DFT results

NH₂ adsorption on Si(100)-2×1 with a single Cl on each atom of every dimer, coverage 0.85 per nm², intact by r²SCAN+rVV10 (remark: at best metastable, as a reacted form is lower in r2SCAN+rVV10; a bond of the surface opens) => slab deformation energy 2.62 eV, adsorbate distortion energy 0.02 eV, interaction energy of the deformed adsorbate and surface -4.38 eV, non-local van der Waals contribution to the adsorption energy -0.18 eV, ΔE_ZPE on adsorption 0.20 eV, top harmonic vibrational wavenumber of the adsorbate 3546 cm⁻¹
an O vacancy with added S near the interface of amorphous SiO2 on amorphous InGaZnO4 (model 2), 1.3 Å into the amorphous InGaZnO4 from interface 2 by DFT-HSE06 (remark: one site in one model; a lower structure may be missing; includes a wider rearrangement of the stack; an unsure charge correction; its depth differs with its charge; not checked against measurements) => detachment energy of sulfur as a free atom when the Fermi level lies at the valence band edge of amorphous InGaZnO₄ 6.30 eV, E_b(S) at E_F = midgap of a-InGaZnO₄ (vs. free S atom, E_b > 0 means bound) 3.68 eV
H atom transfer from adsorbed SiH₃Br to the Si-terminated TaSi₂(10-12) surface, leaving SiH₂Br* by RPBE//rev-vdW-DF2 (remark: it probably has a faster way to split; the reactant is unbound in this method, so this means little) => reaction barrier measured from the adsorbed reactant 0.85 eV
Si-for-Al substitution at the (21-30) 180° domain wall of wurtzite-structure AlN, an IDB* with a kink every 2½ cells, whose step moves those kinks, charge +1, one defect per 82 Å² of wall by LDA on r²SCAN+rVV10 geometries (remark: not checked against measurements; uncorrected for its images' field, which can attract the wall) => binding energy of the defect to the domain wall, positive for attraction 0.092 eV, absolute difference in defect energy between the two domains 0.000 eV
Mo(110) with a terrace F coverage of 8.0 nm⁻², etch step *MoOF2 + *F → MoOF3(g) (the Mo is an adatom, and takes F from the terrace), 1.12 nm² cell by RPBE//r²SCAN+rVV10 (remark: not checked against measurements; a structure isn't fully relaxed) => reaction energy with the products still adsorbed 0.30 eV, reaction energy, final state the adsorbed product in its most stable form found 0.00 eV
the Σ5 (001) twist grain boundary in rock-salt TiC by DFT-r2SCAN (remark: not checked against measurements) => interfacial work of separation 1.60 J m⁻²
hexagonal GeO₂, P substitutional on O by r²SCAN with HSE06 band edges (remark: such peaks were too low in GaN; this method missed its lab check on levels) => E_em (radiative h⁺ capture, initial charge -1) 3.09 eV
clean W(110) surface, Mo(CO)6 adsorbed on a full inhibitor layer of 1-hexyne (bound by BuCCH → C6H9* + ½ H2; 5.4 per nm²), less one molecule per cell,, 1.48 nm² cell, gas at 10 Pa by transition-state theory on optB88-vdW//r²SCAN+rVV10 (remark: not checked against measurements; its electronic state is in doubt; with estimated vibrations) => log₁₀ of the equilibrium fractional surface coverage of the undissociated molecule at 250 °C, reactions excluded -7.5
the gas-phase dissociative ionization e⁻ + SiH2(OEt) → SiH2⁺ + OEt + 2 e⁻ by r²SCAN-D4//ωB97X-D3(BJ) (remark: not checked against measurements; a structure keeps a stray imaginary mode) => thermodynamic energy threshold E_thr at 0 K 12.69 eV
clean NiSi(010) with adsorbed SF₄, face indexed in Pnma with b the shortest axis, coverage 0.89 per nm², intact by vdW-DF2 (remark: not checked against measurements; the thin slab distorts; the surface is metastable, as it has a lower form; at best metastable, as a reacted form is lower in r2SCAN+rVV10) => adsorption energy E_ads (negative = exothermic) -0.81 eV
reaction Ir(C2H4)2(Cp)* → Ir(C2H4)(Cp)* + C2H4* on Al/Ir-terminated IrAl(110) by harmonic transition-state theory on r²SCAN+rVV10//rev-vdW-DF2 (remark: the same calculation in rev-vdW-DF2 missed its lab check on barriers; only an estimate, as no saddle converged) => log10 of the rate constant of the forward reaction in s⁻¹ at 200 °C -6.8, log10 of the rate constant of the forward reaction in s⁻¹ at 300 °C -3.0, log10 of the rate constant of the forward reaction in s⁻¹ at 400 °C -0.4, log10(k_rev/s⁻¹) at 300 °C, per site at unit coverages -25.2, log10 of the reactive sticking probability at 300 °C -13.6
gas-phase reaction Si(CH3)3(N(CH3)2) + Si(OH)(OSiH3)3 → Si(CH3)3(OSi(OSiH3)3) + HN(CH3)2, second reactant: a molecular model of a lone silanol; surface modeled: silica by PBE0-D3(BJ)//ωB97X-D3(BJ) (remark: not checked against measurements) => enthalpy barrier at 298 K with respect to the free reactants on the singlet potential energy surface 17.5 kJ mol⁻¹